{"formula": "polar orthorhombic (Pca21) ZrO2 with Ca on 3.12% of the cation sites and compensating vacancies on 1.56% of the O sites", "case": "clamped to the polar phase's (001) plane at +1% biaxial strain, in its own lowest orientation, one quasi-random Zr31CaO63 cell", "xc": "r2SCAN", "remark": "not checked against measurements", "ΔE relative to the polar Pca2_1 film [meV per formula unit]": -5.3}